First-principles data

- [Cu(CH4N2S)(H2O)5]²⁺ complex in water, octahedral, doublet, ligand bound by 1 S; ligand, in any protonation state: thiourea: B3LYP-D4/C-PCM with 12 explicit outer waters mean coordination bond length ⟨Cu–S_lig⟩ 2.368 Å, mean bond length ⟨Cu–O_w⟩ 2.206 Å, number of solute–H···OH₂ hydrogen bonds to the outer waters 9, number of HOH···solute hydrogen bonds from the outer waters 2